A surface N atom (bonded to 2 H and 3 Ti; donating an H bond to Cl, donating an H bond to N; 0.2 Å above the adsorbate-free surface's top heavy atom) beside intact adsorbed AlCl3 on TiN(111) slab capped by a complete layer of NH in place of the next N plane (coverage 1.08 per nm²) was studied in RPBE ΔSCF on r²SCAN+rVV10 geometries (remark: its lab check passed, but had no case like this; an idealized termination; a bond of the surface opens), where its N 1s BE (vs. EF, one-point calibration to experiment) equals 397.91 eV and its binding energy offset of the nitrogen 1s photoemission peak from the substrate's own peak equals 0.69 eV.

A surface N atom (bonded to 3 H and Si; donating an H bond to Cl, donating an H bond to N; level with the adsorbate-free surface's top heavy atom) beside reacted HCl (split into Cl (with no bond to the surface) and H (on N)) on α-cristobalite SiO₂(101) surface with 4.9 NH₂ groups per nm² (coverage 0.61 per nm²) was studied in PBEsol ΔSCF on r²SCAN+rVV10 geometries (remark: its lab check passed, but had no case like this; one of several forms of this termination; the surface is metastable, as it has a lower form; other products may be lower), where its BE(N 1s) relative to E_vac of the surface prior to adsorption (single-line experimental calibration) equals 405.04 eV.

An N atom (bonded to 2 C and Mo, and to Hf of the surface) of intact adsorbed Mo(NMe2)4 on amorphous HfO2 with 6.7 OH per nm² (coverage 0.84 per nm²) was studied in r²SCAN ΔSCF on r²SCAN+rVV10 geometries (remark: its lab check passed, but had no case like this; one small patch, and a learned potential made the glass; a lower magnetic state wasn't used; at best metastable, as a reacted form is lower), where its BE(N 1s) relative to E_vac of the surface prior to adsorption (single-line experimental calibration) equals 402.20 eV.

A surface N atom (bonded to 2 Si, and to C of the adsorbate; 0.3 Å below the adsorbate-free surface's top heavy atom) beside intact adsorbed RuCp2 on clean β-Si₃N₄(0001) surface (coverage 0.67 per nm²) was studied in PBEsol ΔSCF on r²SCAN+rVV10 geometries (remark: its lab check passed, but had no case like this; the surface is metastable, as it has a lower form; partly dissociated, with a bond stretched by over 18%), where its BE(N 1s) relative to E_vac of the surface prior to adsorption (single-line experimental calibration) equals 403.08 eV and its binding energy offset of the nitrogen 1s photoemission peak from the substrate's own peak equals 0.27 eV.

An N atom (in C2H6N; bonded to 2 C, and to Zr of the surface; N-C 1.43 to 1.45 Å, N-surface Zr 2.13 Å) of the adsorbed product of the step Hf(NMe2)3* → Hf(NMe2)2* + NMe2* (earlier: Hf(NMe2)4 dissociates at its bond to NMe2) on bare monoclinic ZrO2(-111) (coverage 0.75 per nm²) was studied in r²SCAN ΔSCF on r²SCAN+rVV10 geometries (remark: its lab check passed, but had no case like this; the product may have lower forms), where its BE(N 1s) relative to E_vac of the surface prior to adsorption (single-line experimental calibration) equals 402.64 eV.

Within HSE06 ΔSCF on r²SCAN+rVV10 geometries, an N atom (bonded to 2 C and Al; accepting an H bond from O) of intact adsorbed Al(NMe2)3 on Si(100)-2×1 surface saturated with H–Si–Si–OH dimers, all oriented the same way within a row (coverage 0.85 per nm²) (remark: its lab check passed, but had no case like this; the surface is metastable, as it has a lower form; at best metastable, as a reacted form is lower) is found to have a BE(N 1s) relative to E_vac of the surface prior to adsorption (single-line experimental calibration) of 402.39 eV.